Task: estimate the RPBE//rev-vdW-DF2 result for the reaction Mo((CH3)3CN)2(N(CH3)2)2* + O* → Mo(CH3C(CH2)(CH3)N)((CH3)3CN)(N(CH3)2)2* + OH* on Mo(110) precovered with 9.1 O per nm² (supercell area of 1.75 nm²) (remark: the clean surface's cell may differ in width).
Answer: change in transition-state energy from the clean surface, with both energies relative to the gas 2.92 eV

Q: What does r2SCAN+rVV10//rev-vdW-DF2 give for the reaction RuCp2* → Ru(cyclo[CCHCHCHCH])(Cp)* + H* on Ru(0001) precovered with 1.9 (Cp) per nm² (1.59 nm² cell) (remark: the same calculation in rev-vdW-DF2 missed its lab check on clean surfaces' barriers; it binds differently on the clean surface; the top lies below the separated reactants or products)?
A: The change in transition-state energy from the clean surface, with both energies relative to the gas is 0.37 eV.

Q: What does rev-vdW-DF2 give for the reaction Cu(dmap)2* → Cu(CH3N(CH3)CH2CH(CH2)O)(dmap)* + H* on Al-terminated θ-CuAl2(001) precovered with 21.9 Cu per nm² (1.83 nm² cell, dmap: 1-dimethylamino-2-propoxide) (remark: this method missed its lab check on clean surfaces' barriers; the layer has a lower arrangement that the search missed; the barrier may be far too high, as the path may not begin at the reactant's lowest pose; the surface itself rearranges; the layer rearranges into a lower form than its reference; the layer is metastable; it binds differently on the clean surface)?
A: The change in transition-state energy from the clean surface, with both energies relative to the gas is 0.74 eV.

Task: estimate the rev-vdW-DF2 result for the reaction Ni(iPr-amd)2* → Ni(CH3CH(CH3)NC(CH3)NC(CH3)CH3)(iPr-amd)* + H* on Al/Ni-terminated NiAl(110) precovered with 21.9 Ni per nm² (1.64 nm² cell, iPr-amd: N,N'-diisopropylacetamidinate) (remark: this method missed its lab check on clean surfaces' barriers; the barrier may be far too high, as the path may not begin at the reactant's lowest pose; the surface itself rearranges; the clean surface was searched harder than the layer; it binds differently on the clean surface).
Answer: change in transition-state energy from the clean surface, with both energies relative to the gas -1.81 eV

Task: estimate the RPBE//rev-vdW-DF2 result for the decomposition of adsorbed Rh(acac)3 to adsorbed Rh(acac)2 and adsorbed acetylacetonate on the rhodium (111) surface precovered with 5.1 oxygen atoms per square nanometer (1.57 nm² cell, acac: acetylacetonate) (remark: DFT didn't follow the whole path; the clean surface's value is doubtful).
Answer: change in transition-state energy from the clean surface, with both energies relative to the gas 1.34 eV

Q: What does r2SCAN+rVV10//rev-vdW-DF2 give for the reaction Ir(EtCp)(chd)* → Ir(cyclo[CH2CHCHCHCHCH])(EtCp)* + H* on Ir(111) precovered with 7.4 O per nm² (1.61 nm² cell, chd: 1,3-cyclohexadiene) (remark: the same calculation in rev-vdW-DF2 missed its lab check on clean surfaces' barriers; it binds differently on the clean surface)?
A: The change in transition-state energy from the clean surface, with both energies relative to the gas is 0.02 eV.

Task: estimate the rev-vdW-DF2 result for the reaction Al(CH3)3* → Al(CH3)2* + CH3* on Al-terminated RuAl(100) precovered with 6.5 CH3 per nm² (supercell area of 1.07 nm²) (remark: this method missed its lab check on clean surfaces' barriers; the layer rearranges into a higher form than its reference, and a lower one may exist; only an estimate, as no saddle converged; it binds differently on the clean surface).
Answer: change in transition-state energy from the clean surface, with both energies relative to the gas 1.31 eV

Task: estimate the optB88-vdW//rev-vdW-DF2 result for the reaction Si3H8* → SiH3SiH2SiH2* + H* on Si-terminated CoSi2(111) precovered with 16.1 Si per nm² (1.12 nm² cell) (remark: the same calculation in rev-vdW-DF2 missed its lab check on clean surfaces' barriers; the clean surface's value is doubtful).
Answer: change in transition-state energy from the clean surface, with both energies relative to the gas 0.32 eV